Crystal & Symmetry & Theory & Average volume per atom [A^3/atom] \\
\hline
PbGe2Br6 & #12 & r2SCAN+rVV10 & 31.4 \\
PbTaSbO6 & P-31c & r2SCAN meta-GGA & 14.7 \\
Tl2Ba2Ca3Cu4O12 & #139 & r2SCAN+U & 13.8 \\
La2AcS3 & Immm & r2SCAN+rVV10 & 26.2 \\